DFT results

InAlSe₂ (010) in P1̄, 20.2-Å-thick slab | HSE | electron affinity χ: 4.0 eV
Cs2MgCl4 in I4/mmm, (100) surface, 10.1 Å film | rev-vdW-DF2 | electron affinity χ: 1.9 eV
WSTe, sheet | HISS (remark: doubtful) | electron affinity χ: 4.5 eV
vacancy-ordered double perovskite rubidium hexabromopalladate(IV) in Fm3̄m, (110)-oriented surface, 10.9-Å-thick slab | HISS | electron affinity χ: 5.5 eV
beta-silyl rubidium (100), 13.8-Å-thick slab | HSE | electron affinity χ: 1.6 eV
Sn₂InSbTe₅ in P2₁, two-dimensional (2D) nanosheet, 2 ML | rVV10 | electron affinity χ: 3.9 eV
SrGe₂P₂ in R3̄m, two-dimensional (2D) nanosheet, 1-layer slab | rVV10 | electron affinity χ: 3.8 eV
In₅NP₄ (112̄0) in R3m, 4.0-Å-thick slab | LDA | electron affinity χ: 4.0 eV
InGa₂BAs₄ (010) in Cm, 9.8-Å-thick slab | mBEEF | electron affinity χ: 4.3 eV
CaHgO2 in P63/mmc, (11-20) surface, 3.6 Å film | SOGGA | electron affinity χ: 2.6 eV
ScInSe₂ (112̄0) in R3m, 5.7-Å-thick slab | GGA-PBEsol | electron affinity χ: 4.0 eV
GaAl₂P₃ (010) in Cmc2₁, 10.0-Å-thick slab | rMGGAC (remark: doubtful: the run may have ended in a false, metastable or unconverged electronic or spin state) | electron affinity χ: 3.6 eV
Ga₃AlP₂Sb₂ (112̄0) in R3m, 4.1-Å-thick slab | HSE | electron affinity χ: 3.5 eV
MnPt₃O₈, Va_O[0] (next to 1 Mn and 2 Pt) in a sheet, 36 atoms/cell | HISS (remark: not the ground state) | electron affinity χ: 7.0 eV
In₂Al₂AsSb₃ (010) in P1, 6.6-Å-thick slab | HSE12s | electron affinity χ: 4.6 eV
CrAlSe₃ in P2₁/m, two-dimensional (2D) nanosheet, 1-layer slab | TASK | electron affinity χ: 5.1 eV